DFT results

When the S_N-C_N complex in zinc-blende boron nitride (charge +1, spin 1/2, about Cs symmetry, nucleus: B with 3 N at 1.54 to 1.55 Å and 1 C at 1.70 Å, 1.7 Å from the atom with the most spin) is calculated with PBEsol on HSE06 geometries, the isotropic ¹¹B hyperfine coupling a is 17.7 MHz, the axial ¹¹B hyperfine coupling b (A∥ = a + 2b) is 10.4 MHz, the quadrupole coupling eQVzz/h of ¹¹B is 0.56 MHz and the net spin on the atom (in its Voronoi cell) is 0.092 electrons.

We ran PBEsol on HSE06 geometries on the Cl_C-B_Si complex in 4H-silicon carbide (4H polytype, charge +1, spin 1/2, on the hexagonal site of C and the quasi-cubic site of Si, about C1 symmetry, nucleus: B with 3 C at 1.64 to 1.65 Å, part of the defect, 3.96 Å from the atom with the most spin) and found that its isotropic ¹¹B hyperfine coupling a is 3.94 MHz, its axial ¹¹B hyperfine coupling b (A∥ = a + 2b) is 2.47 MHz, its quadrupole coupling eQVzz/h of ¹¹B is 3.77 MHz and its net spin on the atom (in its Voronoi cell) is 0.037 electrons.